First-principles data

Calculations on a surface Ru atom (bonded to 2 H and 9 Ru, and to Br of the adsorbate; level with the adsorbate-free surface's top heavy atom; one of 3 alike) beside reacted Br2 (split into 2 × Br (on Ru)) on Ru(0001) with 1 ML of H in fcc sites (at a coverage of 0.99/nm²) with PBEsol ΔSCF on r²SCAN+rVV10 geometries (remark: other products may be lower) yield a core-level Ru 3d5/2 binding energy (from the Fermi level, calibrated to one measured line) of 279.85 eV and a core-level Ru 3d5/2 binding-energy shift (relative to the substrate's own line) of -0.14 eV.
With RPBE ΔSCF on r²SCAN+rVV10 geometries, we obtain for a surface Ru atom (bonded to 6 Al and 4 Ru, and to Cl of the adsorbate; 0.1 Å above the adsorbate-free surface's top heavy atom; one of 2 alike) beside reacted AlMeCl2 (split into CH3AlCl (on Ru) and Cl (on Al and Ru)) on clean (110)-oriented RuAl surface (at a coverage of 1.00/nm²) (remark: its lab check passed, but had no case like this; its calibration, in a metal, may not carry over; other products may be lower) a core-level Ru 3d5/2 binding energy (from the Fermi level, calibrated to one measured line) of 278.66 eV.